First-principles data

gas-phase reaction Al(iBu)3 + H2O → Al(iBu)2(OH) + isobutane
functional: CCSD(T)//PBE0-D3(BJ)
remark: not checked against measurements
reaction enthalpy at 298 K: -146.2 kJ/mol

the gas-phase reaction Nb(SiMe3)F4 → NbF4 + SiMe3
functional: PBE0-D3(BJ)
remark: not checked against measurements
bond dissociation enthalpy at 298 K: 188.3 kJ/mol
reaction entropy at 298 K and 1 bar: 171 J/(mol K)

bare Si(001)-2×1 surface, reaction Si2H6(g) → Si2H5* + H* (dissociative adsorption) at facing atoms of two dimer rows (bare Si and bare Si), periodic surface cell, 2.36 nm²
functional: r²SCAN+rVV10
remark: this method missed its lab check on barriers; a state with two lone dangling bonds may have a lower, spin-polarized form; the saddle may be that of another motion
activation barrier (from the adsorbed state): 0.02 eV
transition-state energy (relative to the separated reactants): -0.61 eV
reverse barrier: 1.75 eV
overall barrier (largest rise from any state to a later one): 0.02 eV

InGaZnO4 (No. 10), Co atom occupying a Ga lattice site, Ga and Zn arranged in rows, 0 charge state, total spin 2, symmetry close to Cs
functional: PBEsol on HSE06 geometries
net spin on all the Co atoms: 2.89 electrons
net spin on all the Ga atoms: 0.02 electrons
net spin on all the In atoms: 0.01 electrons
net spin on all the O atoms: 1.02 electrons
net spin on all the Zn atoms: 0.06 electrons

O vacancy close to the Si(001)/SiO2 interface, 5.9 Å into the amorphous SiO2 from interface 1, total charge 0, reaction: Si-Si + HF → Si-F + H-Si
functional: DFT-r2SCAN
remark: one path at one site in one model; not checked against measurements
forward barrier: 0.65 eV
reverse barrier: 2.61 eV
reaction energy (final less initial state): -1.96 eV

dissociative attachment of a free electron to MoH(CO) (gas phase, products Mo(CO)⁻ and H)
functional: ωB97M-V//ωB97X-D3(BJ)
remark: not checked against measurements; a ground state's spin is unsure; spin-contaminated
thermochemical threshold energy at 0 K: 2.06 eV

ML GeSe (structure type: SnS), at +4% strain along the armchair axis with the other axis held, in a form with the polar displacement turned along the zigzag axis, on the polar form's lattice
functional: r²SCAN+rVV10
remark: not checked against measurements
energy relative to the polar form: 743.50 meV per 4-atom cell

pristine (0001) face of beta-Si3N4, band of the umbrella of CH3 bonded to N (4 modes per cell) at the reacting site after the step Hf(NEtMe)4 → Hf(NEtMe)3* + NEtMe*, supercell cross-section 1.5 nm²
functional: r²SCAN+rVV10
remark: the product may have lower forms
share of the named motion in the band: 68 %

gaseous Rh(NO), name: nitrosylrhodium
functional: CCSD(T)//ωB97X-D3(BJ)
remark: not checked against measurements; spin-contaminated
adiabatic ionization energy: 8.17 eV
vertical electron affinity: 0.81 eV

reaction Mo((CH3)3CN)2(NH2)* → Mo((CH3)3CN)2(NH)* + H* on Mo/N-terminated β-Mo2N(001)
functional: optB88-vdW//rev-vdW-DF2
remark: the same calculation in rev-vdW-DF2 missed its lab check; the program warned about an electronic state
activation barrier from the adsorbed reactant: 1.19 eV

indium-doped wurtzite Ga0.75Sc0.25N (2.08% of cation sites), fully relaxed, one Ga35Sc12InN48 SQS, lowest unconstrained polarization switching pathway found for 48 f.u.
functional: DFT-r2SCAN
remark: not checked against measurements
switching barrier: 91.0 meV per formula unit

CH3N(CH2)CCHN(CH2)CH2* -> CH3N(CH)CCHN(CH2)CH2* + H* on δ-Ni2Si(100) with Ni termination, in the b < a < c setting
functional: harmonic transition-state theory on RPBE//rev-vdW-DF2
log10 of the forward rate constant in s⁻¹ (200 °C): 7.9
log10 of the forward rate constant in s⁻¹ (300 °C): 8.8
log10 of the forward rate constant in s⁻¹ (400 °C): 9.4
log10 of the backward rate constant in s⁻¹ (300 °C, per site at unit coverages): 8.9